Simulation summary

the reaction HF* → F* + H* on Mo(110) precovered with 10.7 O per nm², 1.12 nm² cell | rev-vdW-DF2 (remark: the layer has a lower arrangement that the search missed) | stretched F-H bond length in the TS geometry (bond breaking): 1.18 Å | TS imaginary mode frequency with a frozen slab (absolute value): 1021 1/cm | net Bader charge of the adsorbate at the transition state: -0.38 e | zero-point energy correction to the forward activation energy: -0.15 eV